Simulation summary

When Ta on Hf's site next to interstitial H in monoclinic HfO2 (space group P21/c) (net spin 1 μB at charge -1 and 2 μB at charge -2, in a metastable form at charge -1) is calculated with DD-r2SCAN + one-dimensional multiphonon theory with HSE06 coupling (remark: the pair isn't bound at some charges; such values missed their lab check badly, and real capture can be far faster), the σ$_{n}$(T = 300 K) for direct multiphonon capture of an electron at a defect of charge -1 is 4.1e-16 cm².
We ran HSE06 + one-dimensional multiphonon theory on K substituting for Ga (K$_{Ga}$) in beta-Ga$_{2}$O$_{3}$ (space group C2/m, no. 12) (at the Ga site with 4 O neighbors (average distance 1.84 Å), spin moment 4 μB in the +2 charge state and 3 μB in the +1 charge state, with the +1 charge state in a metastable structure) (remark: the same atoms are lower as another defect; the spin is unsure; the host also self-traps holes; other routes probably dominate; the repulsion is overstated; such values missed their lab check badly, and real capture can be far faster) and found that its direct MPE hole capture cross section at 300 K (initial charge +1) is 2.3e-24 cm², its direct MPE hole capture cross section at 450 K (initial charge +1) is 3.5e-23 cm², its direct multiphonon rate coefficient for hole capture at T = 300 K into the defect with initial charge q = +1 is 1.4e-17 cm³/s and its thermal activation energy of σ$_{p}$ near 300 K, hole capture by the defect in charge state +1 is 0.19 eV.
When the C-H pair (C$_{O}$–H$_{i}$) in α-Al$_{2}$O$_{3}$ (total magnetic moment 0 μB for q = +3 and 1 μB for q = +2, metastable configuration at q = +2) is calculated with HSE06 + one-dimensional multiphonon theory (remark: it has rearranged away from the named sites; one charge is never the lowest (negative U); the carrier changes its orbital on the way; one vibration describes it poorly; other routes probably dominate; the repulsion is overstated; such values missed their lab check badly, and real capture can be far faster), the direct MPE hole capture cross section at 300 K (initial charge +2) is 6.3e-23 cm², the direct MPE hole capture cross section at 150 K (initial charge +2) is 1.7e-24 cm², the direct MPE hole capture cross section at 450 K (initial charge +2) is 3.2e-22 cm², the direct multiphonon rate coefficient for hole capture at T = 300 K into the defect with initial charge q = +2 is 5e-16 cm³/s and the thermal activation energy of σ$_{p}$ near 300 K, hole capture by the defect in charge state +2 is 0.11 eV.
When vanadium substituting for Sn in rutile SnO$_{2}$ (spin magnetic moments of 0 and 1 μB in charge states +1 and 0, respectively) is calculated with HISS + one-dimensional multiphonon theory with HSE06 coupling (remark: other routes probably dominate; depends on where the coupling is taken; such values missed their lab check badly, and real capture can be far faster), the σ$_{n}$(T = 300 K) for direct multiphonon capture of an electron at a defect of charge +1 is 1.5e-19 cm².
When the As-As pair (As$_{Si}$–As$_{Si}$) in c-Si (spin magnetic moments of 0 and 1 μB in charge states +2 and +1, respectively) is calculated with HSE06 + one-dimensional multiphonon theory (remark: the pair isn't bound at some charges; from an extrapolated curve; other routes probably dominate; such values missed their lab check badly, and real capture can be far faster), the σ$_{n}$(T = 300 K) for direct multiphonon capture of an electron at a defect of charge +2 is 3e-17 cm², the σ$_{n}$(T = 150 K) for direct multiphonon capture of an electron at a defect of charge +2 is 3.2e-18 cm², the σ$_{n}$(T = 450 K) for direct multiphonon capture of an electron at a defect of charge +2 is 1.6e-16 cm², the nonradiative electron capture coefficient at 300 K, direct multiphonon emission, for a center initially in charge state +2 is 6.2e-10 cm³/s and the E$_{σ}$ for electron capture near 300 K, initial charge state q = +2 is 0.10 eV.
When the F-H pair (F$_{O}$–H$_{i}$) in ordered Hf$_{0.5}$Zr$_{0.5}$O$_{2}$ (space group Pc, no. 7) (at an O site coordinated by 1 Hf and 2 Zr (mean distance 2.11 Å), magnetic moment 1 μB in charge state +1 and 0 μB in charge state 0, metastable configuration in charge state +1) is calculated with r2SCAN + one-dimensional multiphonon theory with HSE06 coupling (remark: one charge is never the lowest (negative U); the host also self-traps holes; from an extrapolated curve; depends on where the coupling is taken; such values missed their lab check badly, and real capture can be far faster), the direct MPE hole capture cross section at 300 K (initial charge 0) is 9.5e-15 cm².
We ran HISS + one-dimensional multiphonon theory with HSE06 coupling on Ge substituting for Mg (Ge$_{Mg}$) in periclase (MgO) (spin magnetic moments of 1 and 0 μB in charge states +1 and 0, respectively) (remark: one charge is never the lowest (negative U); other routes probably dominate; such values missed their lab check badly, and real capture can be far faster) and found that its σ$_{n}$(T = 300 K) for direct multiphonon capture of an electron at a defect of charge +1 is 6e-16 cm².
When Rh substituting for Ti (Rh$_{Ti}$) in rutile TiO$_{2}$ (spin magnetic moments of 1 and 0 μB in charge states 0 and -1, respectively) is calculated with r2SCAN + one-dimensional multiphonon theory with HSE06 coupling (remark: depends on the cell's size; other routes probably dominate; such values missed their lab check badly, and real capture can be far faster), the σ$_{n}$(T = 300 K) for direct multiphonon capture of an electron at a defect of charge 0 is 3.8e-22 cm².
We ran r2SCAN + one-dimensional multiphonon theory with HSE06 coupling on Ir substituting for Zn (Ir$_{Zn}$) in wurtzite ZnO (spin magnetic moments of 1 and 2 μB in charge states +2 and +1, respectively) (remark: from an extrapolated curve; such values missed their lab check badly, and real capture can be far faster) and found that its σ$_{n}$(T = 300 K) for direct multiphonon capture of an electron at a defect of charge +2 is 3.6e-14 cm².
We ran r2SCAN + one-dimensional multiphonon theory with HSE06 coupling on the vacancy-H pair (V$_{As}$–H$_{i}$) in zinc-blende GaAs (space group F$\bar{4}$3m, no. 216) (total magnetic moment 0 μB for q = +2 and 1 μB for q = +1, metastable configuration at q = +1) (remark: one charge is never the lowest (negative U); such values missed their lab check badly, and real capture can be far faster) and found that its σ$_{n}$(T = 300 K) for direct multiphonon capture of an electron at a defect of charge +2 is 3.2e-13 cm² and its direct MPE hole capture cross section at 300 K (initial charge +1) is 1.2e-15 cm².
We ran r2SCAN + one-dimensional multiphonon theory with HSE06 coupling on Rh substituting for In (Rh$_{In}$) in zinc-blende InP (space group F$\bar{4}$3m, no. 216) (spin magnetic moments of 1 and 2 μB in charge states +1 and 0, respectively) (remark: the spin is unsure; from an extrapolated curve; other routes probably dominate; such values missed their lab check badly, and real capture can be far faster) and found that its σ$_{n}$(T = 300 K) for direct multiphonon capture of an electron at a defect of charge +1 is 8.3e-23 cm².
We ran DD-r2SCAN + one-dimensional multiphonon theory with HSE06 coupling on Ru at an interstitial site (Ru$_{i}$) in 4H-SiC (spin magnetic moments of 1 and 0 μB in charge states -1 and -2, respectively) (remark: the carrier changes its orbital on the way; such values missed their lab check badly, and real capture can be far faster) and found that its σ$_{n}$(T = 300 K) for direct multiphonon capture of an electron at a defect of charge -1 is 2.6e-17 cm².
We ran HISS + one-dimensional multiphonon theory with HSE06 coupling on a substitutional Se impurity (Se$_{C}$) in cubic diamond (C) (total magnetic moment 0 μB for q = 0 and 1 μB for q = -1, metastable configuration at q = 0) (remark: such values missed their lab check badly, and real capture can be far faster) and found that its σ$_{n}$(T = 300 K) for direct multiphonon capture of an electron at a defect of charge 0 is 5e-15 cm².
When F substituting for O (F$_{O}$) in sinoite (Si$_{2}$N$_{2}$O) (total magnetic moment 1 μB for q = 0 and 0 μB for q = -1, metastable configuration at q = 0) is calculated with HISS + one-dimensional multiphonon theory with HSE06 coupling (remark: one charge is never the lowest (negative U); it has rearranged away from the named sites; one vibration describes it poorly; near or past the s-wave limit, so it only shows fast capture; depends on where the coupling is taken; such values missed their lab check badly, and real capture can be far faster), the σ$_{n}$(T = 300 K) for direct multiphonon capture of an electron at a defect of charge 0 is 8.1e-14 cm².
When the Mg-vacancy pair (Mg$_{In}$–V$_{In}$) in c-In$_{2}$O$_{3}$ (on In bonded to 6 O at 2.18 Å on average and In bonded to 6 O at 2.19 Å on average, magnetization 4 μB per cell at charge +2 and 3 μB per cell at charge +1) is calculated with HISS + one-dimensional multiphonon theory with HSE06 coupling (remark: the same atoms are lower as another defect; the host also self-traps holes; the repulsion is overstated; such values missed their lab check badly, and real capture can be far faster), the direct MPE hole capture cross section at 300 K (initial charge +1) is 2e-21 cm².
When N substituting for S (N$_{S}$) in cubic ZnS (spin magnetic moments of 1 and 0 μB in charge states +2 and +1, respectively) is calculated with HSE06 + one-dimensional multiphonon theory (remark: it has rearranged away from the named sites; such values missed their lab check badly, and real capture can be far faster), the direct MPE hole capture cross section at 300 K (initial charge +1) is 2.7e-21 cm², the direct MPE hole capture cross section at 450 K (initial charge +1) is 9.2e-20 cm², the direct multiphonon rate coefficient for hole capture at T = 300 K into the defect with initial charge q = +1 is 3.1e-14 cm³/s and the thermal activation energy of σ$_{p}$ near 300 K, hole capture by the defect in charge state +1 is 0.27 eV.